DFT results

| Compound | Space group | System | experiment | Theory | Remark | Result |
|---|---|---|---|---|---|---|
| Heusler TiFe2Sn | Fm-3m | (110) surface, 8.4 Å film | - | r²SCAN | doubtful | net magnetic moment 0.77 μB per atom |
| rhombohedral Cd2Zn3S4Se | R3m | - | - | GGA-PBE | - | hole mass (harmonic mean over directions) 0.334 m_e; shear modulus (Hill average) 23.31 GPa; Young's modulus (Hill average) 61.79 GPa; elastic constant C11 90.37 GPa; elastic constant C12 44.20 GPa |
| rhombohedral InAlCTe | R3m | (11-20) slab, t_film = 3.6 Å | - | PBE+D4 | doubtful: it includes the strain energy of another functional's geometry | surface energy 0.56 J/m² |
| rhombohedral K4ZnP2 | R-3m | P-site Se, 1 out of 8 | - | GGA-PBEsol | - | lattice constant a 5.604 Å; lattice constant c 26.17 Å; mean distance from the doped site to its nearest neighbour 2.335 Å; change in volume per atom 1.775 % |
| tetragonal Sr2NiMoO6 | I4/m | O-site N (4-fold site), doped with 16.7% nitrogen | - | r²SCAN | - | net spin moment of the cell 1 μB; largest spin moment on one atom 0.944 μB |
| hexagonal TaWN2 | P-6m2 | (11-20) slab, t_film = 8.7 Å | - | vdW-DF-cx | doubtful: it includes the strain energy of another functional's geometry | surface energy 2.67 J/m² |
| hcp Ni | P63/mmc | (10-10) slab, t_film = 10.8 Å | Ni (Fm-3m): mean surface energy 1.73 J/m² | GGA-PBE | - | surface energy 1.96 J/m² |
| anti-CdI2-type Ti2O | - | - | - | GGA-PBE | doubtful: it includes the strain energy of another functional's geometry | formation energy -1.78 eV per atom |